Relaxed structures from a DFT study of an ordered monolayer of the thiol C11H25NS (R-SH → RS* + H*, R = 11-aminoundecyl, H* on a surface anion) on bare AlN(10-10)

They can include metastable forms, forms that only their symmetry keeps from distorting, and reference structures, such as a clean host or a free molecule. Many lattices were held, and may come from another functional. Learned potentials proposed many of the starting structures, and made any amorphous part.

A slab (24 Al, 22 C, 50 H, 26 N and 2 S atoms), relaxed in rev-vdW-DF2 with the first 24 atoms held:
124
Lattice="-7.8182 1.4622 0 -0.3952 -5.8486 0 0 0 42" pbc="T T F"
N -2.651 -4.917 1
N -7.731 -1.993 1
N -4.993 -0.531 1
Al -6.907 -3.536 1.201
Al -4.17 -2.074 1.201
Al -1.432 -0.612 1.201
Al -1.557 -3.671 1.763
N -5.19 -3.458 1.84
N -2.452 -1.996 1.84
Al -6.638 -0.746 1.763
Al -3.9 0.716 1.763
N -7.532 0.928 1.84
N -1.293 -4.165 3.64
N -6.374 -1.241 3.64
N -3.636 0.221 3.64
Al -0.405 -5.829 3.68
Al -5.485 -2.905 3.68
Al -2.747 -1.443 3.68
Al -2.936 -4.384 4.512
N -6.57 -4.168 4.535
Al -0.198 -2.921 4.512
N -3.832 -2.706 4.535
N -1.094 -1.244 4.535
Al -5.279 0.003 4.512
N -2.649 -4.891 6.324
Al -6.855 -3.64 6.346
Al -4.11 -2.184 6.346
Al -1.37 -0.725 6.345
N -5.016 -0.512 6.317
N -7.749 -1.966 6.355
Al -4.314 -5.1 7.184
N -5.22 -3.427 7.235
N -2.448 -1.981 7.227
Al -1.574 -3.654 7.268
Al -6.64 -0.724 7.257
N -7.547 0.959 7.27
N -3.625 0.204 8.928
Al -2.786 -1.482 9.027
Al -0.407 -5.82 9.061
N -1.307 -4.165 9.143
Al -5.436 -2.894 9.064
N -6.358 -1.23 9.084
Al -3.076 -4.334 9.902
N -6.546 -4.212 9.923
N -3.835 -2.686 9.898
N -1.109 -1.244 9.908
Al -7.999 -1.431 10
Al -5.18 -0.011 9.957
H -6.703 -3.876 10.89
H -1.311 -0.939 10.873
S -3.711 0.328 11.836
S -7.365 -1.706 12.159
H -4.614 -3.212 12.285
H -1.856 -2.402 12.451
C -4.758 -4.141 12.863
H -5.841 -4.302 12.993
H -0.3 -0.389 12.963
C -0.967 -2.458 13.104
C -0.675 -1.095 13.731
H -1.197 -3.188 13.897
H -2.972 -4.318 14.053
H -1.642 -0.682 14.079
C -4.04 -4.08 14.206
H -3.765 -1.937 14.173
H -6.528 -0.022 14.582
H -4.433 -4.866 14.876
H -7.377 -3.424 14.918
C -4.138 -2.708 14.875
C -7.525 0.325 14.916
H -5.196 -2.45 15.071
C -7.804 -4.168 15.62
H -7.886 -0.431 15.643
H -1.006 -5.268 15.864
H -2.299 -3.007 15.966
H -2.855 -0.559 16.13
C -3.334 -2.668 16.173
H -5.945 -4.534 16.678
C -3.274 -1.297 16.841
C -6.977 -4.201 16.907
H -3.75 -3.406 16.886
H -6.515 -2.084 16.951
H -4.299 -0.949 17.077
C -6.93 -2.853 17.632
H -7.003 0.883 17.589
H -7.966 -2.528 17.86
H -1.4 -1.639 17.86
H -2.353 -5.042 18.137
C -2.427 -1.307 18.113
H -5.076 -3.192 18.703
H -2.826 -2.071 18.809
C -2.357 0.04 18.83
C -6.114 -2.874 18.926
H -5.737 -0.743 18.947
H -3.38 0.372 19.097
H -6.526 -3.645 19.606
C -6.09 -1.525 19.647
H -0.465 -0.327 19.803
H -7.126 -1.24 19.919
C -1.489 -0.013 20.086
H -1.461 -3.741 20.175
H -4.165 -1.72 20.622
H -1.871 -0.807 20.758
C -1.812 -4.542 20.855
C -5.214 -1.503 20.903
H -4.976 0.656 20.955
H -2.826 -4.243 21.185
H -5.51 -2.324 21.585
C -5.277 -0.161 21.636
H -7.678 -3.425 21.716
H -6.328 0.049 21.92
C -0.88 -4.631 22.063
H -0.581 -2.498 22.206
H -3.347 -0.226 22.604
H -1.194 -5.46 22.726
C -0.814 -3.349 22.885
C -4.407 -0.094 22.886
H -1.808 -3.14 23.321
N -4.935 -4.628 23.534
H -6.717 -2.1 23.616
H -4.658 -0.948 23.554
H -5.887 -4.497 23.891
N -7.671 -2.037 23.986
H -4.306 -4.553 24.337
H -7.694 -1.225 24.607

A slab (24 Al, 22 C, 50 H, 26 N and 2 S atoms), relaxed in rev-vdW-DF2 with the first 24 atoms held:
124
Lattice="8.2133 4.3864 0 -2.3426 4.3864 0 0 0 42" pbc="T T F"
N 0.482 2.393 1
N 3.22 3.856 1
N 5.958 5.318 1
Al 1.306 0.851 1.201
Al 4.044 2.313 1.201
Al 6.782 3.775 1.201
Al -1.162 2.178 1.763
Al 1.576 3.64 1.763
N -2.057 3.853 1.84
Al 4.313 5.102 1.763
N 0.681 5.315 1.84
N 3.419 6.777 1.84
N -0.898 1.683 3.64
N 1.839 3.146 3.64
N 4.577 4.608 3.64
Al -0.01 0.019 3.68
Al 2.728 1.481 3.68
Al 5.466 2.944 3.68
Al 0.197 2.927 4.512
Al 2.935 4.389 4.512
N -0.699 4.605 4.535
Al 5.672 5.851 4.512
N 2.039 6.067 4.535
N 4.776 7.529 4.535
Al 4.095 2.205 6.335
Al 6.853 3.666 6.348
N 3.188 3.869 6.314
N 5.967 5.348 6.324
Al 1.359 0.739 6.355
N 0.465 2.42 6.362
Al 4.302 5.126 7.166
N 3.399 6.788 7.202
Al 1.565 3.669 7.255
N -2.063 3.886 7.267
N 0.667 5.348 7.26
Al 7.033 6.583 7.289
N 4.58 4.575 8.914
Al 2.716 1.493 9.042
Al 5.53 2.956 9.011
N 1.857 3.175 9.102
N 7.295 6.049 9.144
Al 5.811 8.735 9.105
Al 3.011 4.448 9.904
N -0.686 4.587 9.902
Al 5.544 5.856 9.912
N 2.043 6.069 9.896
N 4.761 7.492 9.906
Al 0.197 2.912 10.015
H -0.827 4.929 10.869
H 1.925 6.394 10.868
S 4.405 4.685 11.829
H 7.358 5.114 12.146
S 0.777 2.574 12.186
H 3.789 6.952 12.258
H 1.65 5.473 12.709
C -0.086 1.079 12.854
H -1.681 4.657 12.947
C 3.752 6.045 12.883
C 2.366 5.823 13.479
H 4.495 6.164 13.689
H 4.337 2.431 13.792
H 6.005 4.224 14.123
H 6.806 6.621 14.105
C -0.703 1.388 14.215
H 2.581 3.852 14.361
H 0.191 4.472 14.58
C 2.308 4.877 14.675
C 6.788 4.571 14.822
H 0.092 1.735 14.901
H 5.159 8.116 14.928
C 0.92 4.864 15.316
H 3.058 5.198 15.425
H 0.612 5.907 15.531
H 4.601 3.377 16.029
H 5.483 5.746 16.085
C 6.158 4.872 16.181
H 1.167 3.007 16.403
H -1.271 3.6 16.491
C 0.843 4.047 16.604
C 5.371 3.695 16.757
H 6.946 5.175 16.897
H 3.706 7.213 16.884
C -0.556 4.032 17.219
H 1.563 4.455 17.34
H -0.889 5.076 17.389
H 3.133 2.535 17.935
H 4.037 4.894 17.96
C 4.703 4.017 18.092
H -0.293 2.22 18.372
H 5.468 7.168 18.393
C -0.642 3.26 18.535
C 3.895 2.858 18.671
H 5.473 4.329 18.824
H 2.219 6.372 18.822
C 6.164 7.618 19.128
H 0.059 3.704 19.267
H 5.812 8.658 19.281
H 1.659 1.706 19.837
H 2.541 4.077 19.829
C 3.21 3.208 19.992
H 6.427 5.818 20.295
H 3.977 6.328 20.282
C 6.068 6.855 20.449
C 2.398 2.058 20.583
H 3.97 3.531 20.729
H 0.726 5.583 20.775
C 4.648 6.821 21.013
H 4.264 7.851 21.138
H -1.463 2.919 21.193
H 0.154 0.917 21.701
H 0.984 3.286 21.674
C 1.67 2.441 21.871
H 4.969 5.073 22.249
H 2.568 5.554 22.182
C 4.544 6.096 22.351
C 0.861 1.292 22.463
H 2.41 2.798 22.615
H -0.803 4.834 22.708
N 3.149 6.1 22.826
H 5.164 6.621 23.099
N 0.061 1.752 23.61
H 3.083 5.628 23.732
H -0.499 0.981 23.983
H 0.679 2.055 24.368

A slab (24 Al, 22 C, 50 H, 26 N and 2 S atoms), relaxed in rev-vdW-DF2 with the first 24 atoms held:
124
Lattice="8.2133 4.3864 0 -2.3426 4.3864 0 0 0 42" pbc="T T F"
N 0.482 2.393 1
N 3.22 3.856 1
N 5.958 5.318 1
Al 1.306 0.851 1.201
Al 4.044 2.313 1.201
Al 6.782 3.775 1.201
Al -1.162 2.178 1.763
Al 1.576 3.64 1.763
N -2.057 3.853 1.84
Al 4.313 5.102 1.763
N 0.681 5.315 1.84
N 3.419 6.777 1.84
N -0.898 1.683 3.64
N 1.839 3.146 3.64
N 4.577 4.608 3.64
Al -0.01 0.019 3.68
Al 2.728 1.481 3.68
Al 5.466 2.944 3.68
Al 0.197 2.927 4.512
Al 2.935 4.389 4.512
N -0.699 4.605 4.535
Al 5.672 5.851 4.512
N 2.039 6.067 4.535
N 4.776 7.529 4.535
Al 4.099 2.205 6.338
Al 6.849 3.664 6.349
N 3.194 3.871 6.319
N 5.962 5.347 6.325
Al 1.36 0.74 6.351
N 0.465 2.419 6.354
Al 1.564 3.667 7.249
Al 4.302 5.126 7.183
N 3.399 6.79 7.213
N -2.063 3.886 7.257
N 0.668 5.344 7.252
Al 7.033 6.586 7.275
N 4.586 4.578 8.946
Al 2.719 1.487 9.036
Al 3.184 7.331 9.034
N 1.849 3.16 9.086
N 7.296 6.051 9.125
Al 5.813 8.741 9.091
Al 2.992 4.418 9.912
N -0.693 4.59 9.89
Al 5.556 5.88 9.886
N 2.044 6.041 9.885
N 4.772 7.499 9.903
Al 0.19 2.92 9.994
H -0.825 4.933 10.859
H 1.956 6.404 10.851
S 4.329 4.392 11.785
H 7.606 4.887 12.056
S 0.737 2.561 12.16
C -0.371 1.248 12.836
H 2.394 4.762 13.209
H 6.893 6.098 13.156
C 3.465 4.597 13.403
H 3.404 2.461 13.591
H -1.063 4.513 13.651
H 3.869 5.494 13.899
H 5.063 7.507 13.924
C 0.331 0.573 14.01
C 3.689 3.326 14.219
H 4.77 3.219 14.425
C 5.348 8.269 14.677
H 0.608 1.339 14.758
H 6.743 4.327 15.038
H 1.82 3.294 15.312
H -1.186 2.781 15.489
C 2.904 3.248 15.53
H 0.694 5.48 15.6
H 4.982 5.736 15.828
C 6.074 7.605 15.848
H 3.129 4.12 16.172
C 3.236 1.951 16.272
H 1.984 6.311 16.472
H -1.854 3.997 16.584
C 5.252 6.529 16.552
H 4.292 6.966 16.895
H 1.395 1.734 17.395
H 6.932 5.461 17.405
C 2.487 1.746 17.587
H 0.373 3.98 17.625
H 4.879 4.028 17.725
C 5.97 5.898 17.743
H 2.666 2.608 18.257
C 0.551 4.84 18.298
C 5.144 4.824 18.449
H 1.645 4.855 18.478
H 6.237 6.691 18.47
H 4.183 5.264 18.784
H 6.806 3.736 19.307
H -1.269 4.593 19.44
C 5.859 4.201 19.646
C -0.176 4.611 19.622
H 0.065 2.459 19.664
H 2.354 6.761 19.68
C 0.233 3.322 20.336
H 0.002 5.473 20.293
C 5.017 3.164 20.388
H 6.148 5.002 20.353
H 1.324 3.34 20.533
H 4.09 3.649 20.754
H 4.307 6.375 21.207
H -1.612 3.102 21.442
C -0.524 3.101 21.646
C 3.413 6.92 21.566
H -0.292 0.944 21.687
H 2.22 5.118 21.735
H 6.124 3.328 22.243
H -0.346 3.963 22.318
C -0.154 1.804 22.365
C 2.541 5.964 22.371
H 0.923 1.818 22.629
H 3.962 2.121 22.677
H 6.154 5.957 23.356
N 3.301 5.415 23.506
C 7.225 5.962 23.622
H 2.702 4.827 24.092
H 3.633 6.187 24.093
N 7.535 4.661 24.236
H -0.837 2.435 24.313
H 0.315 0.22 24.482
H 7.01 4.543 25.106

A slab (16 Al, 11 C, 25 H, 17 N and 1 S atoms), relaxed in rev-vdW-DF2 with the first 16 atoms held:
70
Lattice="5.4756 2.9243 0 -2.3426 4.3864 0 0 0 42" pbc="T T F"
N 0.482 2.393 1
N 3.22 3.856 1
Al 1.306 0.851 1.201
Al 4.044 2.313 1.201
Al -1.162 2.178 1.763
Al 1.576 3.64 1.763
N -2.057 3.853 1.84
N 0.681 5.315 1.84
N -0.898 1.683 3.64
N 1.839 3.146 3.64
Al -0.01 0.019 3.68
Al 2.728 1.481 3.68
Al 0.197 2.927 4.512
Al 2.935 4.389 4.512
N -0.699 4.605 4.535
N 2.039 6.067 4.535
Al 4.11 2.209 6.348
N 0.451 2.404 6.331
N 3.228 3.892 6.331
Al 1.358 0.731 6.35
Al 1.562 3.664 7.175
N 0.677 5.336 7.209
Al -1.173 2.206 7.284
N 3.394 6.805 7.277
N 1.855 3.122 8.931
Al 0.345 5.821 9.018
Al 0.059 0.034 9.115
N -0.892 1.687 9.178
Al 0.251 3.045 9.92
Al 2.861 4.355 9.902
N -0.668 4.606 9.927
N 2.035 6.05 9.894
H 1.806 6.319 10.863
S 1.986 3.296 11.838
H 3.187 6.042 12.419
H 0.801 5.253 12.623
C 1.627 4.646 13.026
C 2.856 5.502 13.329
H 3.704 4.854 13.621
H 0.818 0.746 13.79
H 1.266 4.164 13.949
H 4.009 2.709 14.175
C 2.571 6.515 14.438
C -1.739 4.542 14.703
H -0.825 3.949 14.904
H 1.78 2.62 15.374
H 2.322 5.972 15.37
H -0.551 1.707 15.681
C 0.342 1.084 15.887
C 1.52 1.987 16.245
H 2.415 1.363 16.438
H 0.078 0.474 16.773
H 2.595 4.464 16.915
H 0.319 3.454 17.284
C 1.242 2.867 17.463
C 2.385 3.824 17.794
H 3.315 3.248 17.972
H 1.031 2.221 18.338
H 3.301 6.394 18.359
H 1.13 5.232 18.852
C 2.098 4.714 19.004
C 3.192 5.753 19.253
H 4.166 5.245 19.39
H 1.971 4.077 19.903
H 4.26 2.726 20.347
N 0.777 0.416 20.54
H -0.619 4.412 20.536
C 2.914 6.646 20.457
H 0.677 0.939 21.413
H 2.869 6.013 21.371

A slab (16 Al, 11 C, 25 H, 17 N and 1 S atoms), relaxed in rev-vdW-DF2 with the first 16 atoms held:
70
Lattice="5.4756 2.9243 0 -2.3426 4.3864 0 0 0 42" pbc="T T F"
N 0.482 2.393 1
N 3.22 3.856 1
Al 1.306 0.851 1.201
Al 4.044 2.313 1.201
Al -1.162 2.178 1.763
Al 1.576 3.64 1.763
N -2.057 3.853 1.84
N 0.681 5.315 1.84
N -0.898 1.683 3.64
N 1.839 3.146 3.64
Al -0.01 0.019 3.68
Al 2.728 1.481 3.68
Al 0.197 2.927 4.512
Al 2.935 4.389 4.512
N -0.699 4.605 4.535
N 2.039 6.067 4.535
Al 4.103 2.202 6.346
N 0.468 2.416 6.34
N 3.208 3.877 6.329
Al 1.366 0.736 6.351
Al 1.569 3.671 7.224
Al 4.289 5.125 7.228
N 0.673 5.344 7.24
N 3.398 6.8 7.242
N 1.857 3.137 9.047
Al 0.035 0.02 9.074
N 4.571 4.59 9.057
Al 0.363 5.831 9.072
Al 0.146 3.026 9.729
N -0.69 4.591 9.908
N 2.054 6.044 9.874
Al 2.93 4.386 9.98
H 1.861 6.359 10.847
H -0.14 1.778 12.048
S 3.097 3.711 12.115
H -1.417 3.858 12.431
C 4.502 4.686 12.79
C -1.294 3.17 13.287
H -0.589 1.151 13.622
H 0.804 3.522 13.684
H 2.129 1.39 13.807
H 3.22 6.077 13.831
C -0.164 3.648 14.204
C -0.264 5.095 14.677
H -0.122 2.981 15.087
H 1.1 0.887 15.164
H 1.83 5.181 15.191
H 3.327 3.167 15.251
C 0.858 5.431 15.659
C 3.228 2.497 16.128
H 0.777 4.767 16.542
H 2.258 2.756 16.595
H 2.987 6.905 16.64
H -1.003 1.977 16.78
C 4.361 2.768 17.116
C 4.406 4.202 17.636
H 1.926 6.46 17.975
H 1.048 1.342 18.061
H 3.451 4.441 18.143
H 0.071 3.682 18.331
C 0.095 1.535 18.592
C 0.103 2.951 19.163
H 0.061 0.805 19.423
H 2.239 3.058 19.432
H -0.812 3.126 19.758
H 1.268 5.297 19.833
C 1.321 3.243 20.034
N 1.245 4.602 20.585
H 1.355 2.532 20.877
H 2.042 4.797 21.195

A slab (16 Al, 11 C, 25 H, 17 N and 1 S atoms), relaxed in rev-vdW-DF2 with the first 16 atoms held:
70
Lattice="-5.0804 2.9243 0 -0.3952 -5.8486 0 0 0 42" pbc="T T F"
N -4.994 -0.531 1
N -2.256 0.931 1
Al -4.17 -2.074 1.201
Al -1.432 -0.612 1.201
Al -1.557 -3.671 1.763
N -2.452 -1.996 1.84
Al -3.9 0.716 1.763
N -4.794 2.39 1.84
N -1.293 -4.165 3.64
N -3.636 0.221 3.64
Al -0.405 -5.829 3.68
Al -2.747 -1.443 3.68
Al -2.936 -4.384 4.512
Al -0.198 -2.921 4.512
N -3.832 -2.706 4.535
N -1.094 -1.244 4.535
Al -1.378 -0.719 6.344
N -5.011 -0.517 6.334
N -2.263 0.963 6.33
Al -4.104 -2.188 6.352
N -2.442 -1.987 7.234
Al -3.921 0.754 7.193
Al -1.564 -3.659 7.268
N -4.829 2.431 7.252
N -3.606 0.2 8.941
Al -2.761 -1.493 9.039
Al -5.446 -2.885 9.087
N -1.305 -4.161 9.174
N -3.837 -2.678 9.912
N -1.07 -1.284 9.913
Al -5.171 0.011 9.939
Al -2.674 1.529 9.903
H -1.262 -0.979 10.879
S -3.687 0.344 11.861
H -4.589 -3.189 12.309
H -1.307 -1.34 12.871
C -4.216 1.748 12.932
C -0.486 -1.366 13.612
H -3.422 1.835 13.692
H -0.647 -3.52 13.802
H -0.645 -0.478 14.256
C -0.632 -2.629 14.461
H -2.766 -2.334 14.664
H -4.827 0.174 15.115
H -2.29 -4.72 15.33
C -1.903 -2.59 15.311
H -1.824 -1.759 16.04
C -2.191 -3.891 16.059
H -4.323 -3.577 16.276
H -1.324 -4.151 16.697
C -3.454 -3.825 16.919
H -3.434 -0.109 16.967
H -3.364 -2.985 17.636
C -3.345 0.731 17.684
H -0.396 -1.877 17.887
H -2.478 0.487 18.329
C -4.612 0.803 18.536
H -4.989 -1.326 18.595
H -4.529 1.65 19.246
C -4.909 -0.483 19.309
H -1.961 -3.082 19.477
H -4.051 -0.724 19.969
C -1.107 -3.32 20.143
H -1.023 0.391 20.194
C -1.418 -4.603 20.909
H -1.039 -2.485 20.864
H -3.073 1.445 21.016
H -0.611 -4.802 21.635
N -2.673 -4.464 21.657
H -2.441 0.575 22.259

A slab (40 Al, 22 C, 50 H, 42 N and 2 S atoms), relaxed in rev-vdW-DF2 with the first 40 atoms held:
156
Lattice="-1.9475 10.235 0 -7.8182 1.4622 0 0 0 42" pbc="T T F"
N -2.256 0.931 1
N -7.336 3.856 1
N -4.598 5.318 1
N -1.861 6.78 1
N -6.941 9.704 1
Al -6.512 2.313 1.201
Al -3.774 3.775 1.201
Al -1.037 5.237 1.201
Al -6.117 8.161 1.201
Al -3.379 9.623 1.201
Al -1.162 2.178 1.763
N -4.794 2.39 1.84
N -2.057 3.852 1.84
Al -6.243 5.102 1.763
Al -3.505 6.564 1.763
N -7.137 6.777 1.84
N -4.399 8.239 1.84
Al -8.585 9.489 1.763
Al -5.847 10.951 1.763
N -9.48 11.163 1.84
N -0.898 1.683 3.64
N -5.979 4.608 3.64
N -3.241 6.07 3.64
N -8.321 8.994 3.64
N -5.583 10.456 3.64
Al -0.01 0.019 3.68
Al -5.09 2.944 3.68
Al -2.352 4.406 3.68
Al -7.433 7.33 3.68
Al -4.695 8.792 3.68
Al -2.541 1.465 4.512
N -6.175 1.681 4.535
N -3.437 3.143 4.535
Al -7.621 4.389 4.512
Al -4.884 5.851 4.512
N -8.517 6.067 4.535
Al -2.146 7.314 4.512
N -5.78 7.529 4.535
N -3.042 8.991 4.535
Al -7.226 10.238 4.512
Al -6.449 2.206 6.341
N -7.349 3.876 6.319
Al -0.992 5.134 6.345
N -4.585 5.343 6.333
N -1.901 6.8 6.332
Al -6.052 8.042 6.349
N -6.951 9.718 6.315
N -2.267 0.962 6.366
Al -3.705 3.657 6.358
Al -3.324 9.506 6.362
Al -1.157 2.223 7.238
N -4.804 2.391 7.238
Al -6.242 5.127 7.182
N -7.158 6.781 7.208
Al -8.613 9.521 7.178
Al -5.876 10.944 7.24
N -9.485 11.208 7.234
N -2.067 3.896 7.28
Al -3.527 6.598 7.291
N -4.424 8.27 7.257
N -5.936 4.579 8.942
N -8.338 8.963 8.925
Al -7.391 7.34 9.007
N -0.843 1.701 9.098
Al -5.023 2.927 9.053
Al -2.397 4.385 9.123
Al -4.688 8.741 9.144
Al -1.985 10.214 9.06
N -5.629 10.418 9.11
N -3.253 6.074 9.196
Al -2.584 1.535 9.725
N -6.151 1.641 9.909
N -3.419 3.097 9.935
Al -7.525 4.441 9.9
Al -5.018 5.908 9.92
N -8.497 6.054 9.898
N -5.824 7.526 9.916
Al -2.134 7.457 9.903
N -3.05 9.019 9.9
Al -7.314 10.144 9.93
H -6.295 1.962 10.88
H -8.593 6.403 10.864
S -6.229 4.525 11.858
S -8.456 9.147 11.864
H -1.913 9.732 12.112
H -1.288 3.026 12.228
H -3.441 7.768 12.392
H -7.48 6.474 12.588
C -9.48 10.367 12.794
C -7.323 5.462 12.998
C -0.824 3.256 13.21
H -4.193 10.003 13.18
H -3.58 2.961 13.337
C -2.947 8.234 13.267
H -5.694 8.032 13.412
H -2.09 4.984 13.514
H -8.877 10.746 13.636
H -0.617 2.278 13.685
C -3.949 9.199 13.904
C -1.84 4.041 14.04
H -6.783 5.579 13.95
H -2.708 7.42 13.975
C -3.119 3.244 14.304
C -5.23 8.469 14.317
H -6.599 10.148 14.373
H -5.896 2.892 14.572
H -4.448 4.925 14.605
H -7.977 8.09 14.669
H -2.858 2.297 14.817
H -3.495 9.696 14.784
H -1.381 4.338 15.003
H -4.957 7.614 14.969
C -6.255 9.337 15.046
C -4.139 4.009 15.148
C -5.374 3.181 15.507
C -7.458 8.529 15.542
H -0.249 1.293 15.805
H -8.822 10.199 15.769
H -5.774 9.842 15.906
H -5.056 2.237 15.99
H -6.654 4.875 15.981
H -2.305 6.562 15.963
H -3.649 4.359 16.079
H -7.098 7.678 16.154
C -6.351 3.91 16.432
C -8.456 9.342 16.369
C -7.599 3.088 16.753
C -1.84 7.055 16.838
H -2.476 1.131 16.934
H -3.202 8.727 16.9
H -1.124 3.298 17.039
H -4.578 6.608 17.037
H -7.939 9.792 17.239
H -7.302 2.161 17.281
H -5.836 4.182 17.375
H -1.492 6.233 17.495
C -0.824 2.38 17.58
C -2.904 7.887 17.556
C -2.062 1.534 17.877
C -4.154 7.091 17.936
H -5.514 8.765 17.873
H -3.509 3.132 17.964
H -1.77 0.654 18.484
H -8.185 4.19 18.527
H -2.464 8.351 18.461
C -3.167 2.297 18.599
H -3.88 6.27 18.629
C -5.238 7.957 18.572
N -4.324 1.421 18.844
N -6.451 7.172 18.839
H -7.215 7.774 19.157
H -5.098 1.945 19.26
H -2.751 2.752 19.525
H -4.819 8.452 19.477
H -6.022 10.916 19.506
H -6.283 6.484 19.578

A slab (40 Al, 22 C, 50 H, 42 N and 2 S atoms), relaxed in rev-vdW-DF2 with the first 40 atoms held:
156
Lattice="-1.9475 10.235 0 -7.8182 1.4622 0 0 0 42" pbc="T T F"
N -2.256 0.931 1
N -7.336 3.856 1
N -4.598 5.318 1
N -1.861 6.78 1
N -6.941 9.704 1
Al -6.512 2.313 1.201
Al -3.774 3.775 1.201
Al -1.037 5.237 1.201
Al -6.117 8.161 1.201
Al -3.379 9.623 1.201
Al -1.162 2.178 1.763
N -4.794 2.39 1.84
N -2.057 3.852 1.84
Al -6.243 5.102 1.763
Al -3.505 6.564 1.763
N -7.137 6.777 1.84
N -4.399 8.239 1.84
Al -8.585 9.489 1.763
Al -5.847 10.951 1.763
N -9.48 11.163 1.84
N -0.898 1.683 3.64
N -5.979 4.608 3.64
N -3.241 6.07 3.64
N -8.321 8.994 3.64
N -5.583 10.456 3.64
Al -0.01 0.019 3.68
Al -5.09 2.944 3.68
Al -2.352 4.406 3.68
Al -7.433 7.33 3.68
Al -4.695 8.792 3.68
Al -2.541 1.465 4.512
N -6.175 1.681 4.535
N -3.437 3.143 4.535
Al -7.621 4.389 4.512
Al -4.884 5.851 4.512
N -8.517 6.067 4.535
Al -2.146 7.314 4.512
N -5.78 7.529 4.535
N -3.042 8.991 4.535
Al -7.226 10.238 4.512
Al -6.458 2.204 6.342
N -7.358 3.876 6.318
N -4.603 5.336 6.315
Al -6.055 8.052 6.344
N -6.952 9.723 6.327
N -2.254 0.954 6.352
Al -3.709 3.656 6.35
Al -0.985 5.128 6.356
N -1.884 6.81 6.356
Al -3.314 9.503 6.361
Al -1.163 2.227 7.247
N -4.809 2.389 7.217
Al -6.263 5.14 7.173
Al -3.538 6.567 7.25
N -7.146 6.818 7.227
Al -8.591 9.525 7.229
Al -5.859 10.961 7.219
N -2.078 3.888 7.254
N -4.42 8.254 7.258
N -9.487 11.201 7.262
N -5.973 4.582 8.913
Al -5.053 2.95 9.013
N -0.861 1.697 9.121
Al -2.33 4.377 9.144
N -3.287 6.037 9.123
Al -7.464 7.288 9.056
Al -4.641 8.77 9.095
N -8.296 8.998 9.053
Al -1.987 10.226 9.097
N -5.573 10.428 9.056
Al -2.605 1.584 9.728
Al -2.192 7.393 9.742
N -6.161 1.679 9.885
N -3.462 3.134 9.901
Al -7.58 4.526 9.896
Al -4.976 5.762 9.944
N -8.511 6.079 9.904
N -5.764 7.474 9.914
N -3.023 8.966 9.93
Al -7.217 10.253 9.958
H -6.242 1.986 10.867
H -5.976 7.828 10.867
S -6.1 4.625 11.838
H -8.991 8.658 11.902
S -6.821 9.762 12.122
H -7.469 6.573 12.265
H -1.83 9.61 12.349
H -1.084 3.041 12.372
C -8.491 9.266 12.698
C -7.18 5.701 12.871
H -3.424 7.807 12.908
C -9.412 10.382 13.178
C -8.42 4.911 13.284
H -1.938 5.143 13.373
H -3.346 3.069 13.503
H -8.322 8.548 13.518
H -4.194 10.055 13.633
H -6.597 6.032 13.745
C -2.888 8.321 13.734
H -8.125 4.042 13.902
C -1.639 4.298 14.021
H -8.889 10.967 13.957
H -5.559 8.035 14.221
C -2.885 3.5 14.414
C -3.842 9.322 14.385
H -4.25 5.177 14.5
H -2.635 7.536 14.475
H -5.641 3.112 14.723
H -1.184 4.744 14.927
H -6.437 10.265 14.933
H -2.587 2.643 15.049
C -5.045 8.614 15.013
C -3.921 4.345 15.156
H -3.3 9.9 15.16
H -7.717 8.153 15.532
C -5.139 3.542 15.612
C -6.06 9.541 15.68
H -6.49 5.23 15.821
H -4.682 7.871 15.751
H -7.824 3.075 15.977
H -3.444 4.821 16.037
H -4.804 2.681 16.224
H -8.662 10.404 16.154
C -7.236 8.787 16.304
C -6.147 4.363 16.42
H -5.562 10.15 16.459
H -2.116 6.848 16.785
C -7.355 3.541 16.867
C -8.284 9.708 16.929
H -0.953 3.715 16.993
H -2.214 1.52 17.132
H -6.858 8.081 17.071
H -5.643 4.794 17.309
H -3.055 9.126 17.326
H -7.007 2.7 17.497
C -1.649 7.501 17.549
C -0.601 2.876 17.624
H -7.799 10.348 17.691
C -1.788 2.003 18.031
H -4.337 7.042 17.967
H -3.322 3.527 18.088
C -2.704 8.446 18.126
H -9.1 8.285 18.345
H -7.967 4.8 18.524
H -5.255 9.274 18.479
H -1.433 1.182 18.682
C -3.909 7.731 18.729
C -2.905 2.749 18.751
H -2.248 9.092 18.899
N -3.989 1.813 19.094
N -4.884 8.705 19.246
H -4.743 2.295 19.59
H -2.48 3.277 19.633
H -3.578 7.1 19.574
H -3.633 1.085 19.722
H -5.685 8.223 19.662
